DFT results

According to r²SCAN+rVV10, Cu2MnSnTe4 (space group I-42m) (remark: may be too low, without LO-TO splitting) has a frequency of the highest phonon mode of 211 1/cm.
At the DFT (r2SCAN) level, Y3Mg2VS8 (space group R-3m) shows a frequency of the highest phonon mode of 390 1/cm, a highest LO phonon frequency at Γ of 389 1/cm, a mean phonon frequency of 212 1/cm, a Debye characteristic temperature from the first moment of the phonon spectrum of 406 K, a largest phonon band gap of 0 1/cm and a ZPE of 39.4 meV/atom.
At the DFT (r2SCAN) level, Ca5SnS6 (space group C2/m) shows a frequency of the highest phonon mode of 333 1/cm, a highest LO phonon frequency at Γ of 333 1/cm, a mean phonon frequency of 184 1/cm, a Debye characteristic temperature from the first moment of the phonon spectrum of 352 K, a largest phonon band gap of 0 1/cm and a ZPE of 34.2 meV/atom.
According to DFT (r2SCAN), SiS2 (space group Pna21) has a frequency of the highest phonon mode of 595 1/cm, a highest LO phonon frequency at Γ of 595 1/cm, a mean phonon frequency of 302 1/cm, a Debye characteristic temperature from the first moment of the phonon spectrum of 580 K, a largest phonon band gap of 45 1/cm and a ZPE of 56.2 meV/atom.
At the DFT (r2SCAN) level, Ba3InRuIrO9 (space group P63mc) (remark: may be too low, without LO-TO splitting) shows a frequency of the highest phonon mode of 776 1/cm.
According to DFT (r2SCAN), δ-Pd2Al3 has a frequency of the highest phonon mode of 371 1/cm, a mean phonon frequency of 212 1/cm, a Debye characteristic temperature from the first moment of the phonon spectrum of 407 K, a largest phonon band gap of 25 1/cm, a ZPE of 39.5 meV/atom and a constant-volume specific heat capacity at 298 K of 0.385 J/g·K.
At the DFT (r2SCAN) level, MgZn2CrN4 (space group Pmn21) shows a frequency of the highest phonon mode of 871 1/cm, a highest LO phonon frequency at Γ of 870 1/cm, a mean phonon frequency of 403 1/cm, a Debye characteristic temperature from the first moment of the phonon spectrum of 773 K, a largest phonon band gap of 137 1/cm and a ZPE of 74.9 meV/atom.
According to DFT (r2SCAN), Ho2ZnS4 (space group Pnma) has a frequency of the highest phonon mode of 371 1/cm, a mean phonon frequency of 187 1/cm, a Debye characteristic temperature from the first moment of the phonon spectrum of 359 K, a largest phonon band gap of 12 1/cm, a ZPE of 34.8 meV/atom and a constant-volume specific heat capacity at 298 K of 0.307 J/g·K.
According to DFT (r2SCAN), α-ZnP2O6 has a frequency of the highest phonon mode of 1355 1/cm, a highest LO phonon frequency at Γ of 1339 1/cm, a mean phonon frequency of 520 1/cm, a Debye characteristic temperature from the first moment of the phonon spectrum of 998 K, a largest phonon band gap of 103 1/cm and a ZPE of 96.7 meV/atom.
At the DFT (r2SCAN) level, Ca4ZnO5 (space group I4) shows a frequency of the highest phonon mode of 580 1/cm, a highest LO phonon frequency at Γ of 580 1/cm, a mean phonon frequency of 287 1/cm, a Debye characteristic temperature from the first moment of the phonon spectrum of 550 K, a largest phonon band gap of 0 1/cm and a ZPE of 53.3 meV/atom.
At the DFT (r2SCAN) level, CaHf4(PO4)6 (space group R-3) shows a frequency of the highest phonon mode of 1257 1/cm, a highest LO phonon frequency at Γ of 1257 1/cm, a mean phonon frequency of 486 1/cm, a Debye characteristic temperature from the first moment of the phonon spectrum of 932 K, a largest phonon band gap of 311 1/cm and a ZPE of 90.4 meV/atom.
At the r²SCAN+U level, BiFeSbO6 (space group P-3) (remark: may be too low, without LO-TO splitting) shows a frequency of the highest phonon mode of 685 1/cm.